At the HSE06+D3(BJ) level, a Se vacancy with added F near the interface of amorphous HfO2 on monolayer WSe2 (interface 1, 1.6 Å deep in the monolayer WSe2) (remark: one site in one model; includes a wider rearrangement of the stack; its depth differs with its charge; this method missed its lab check) shows a defect level (+1/-1) above the valence band edge of monolayer WSe2 of 0.27 eV and a defect level (-1/-2) above the valence band edge of monolayer WSe2 of 1.24 eV.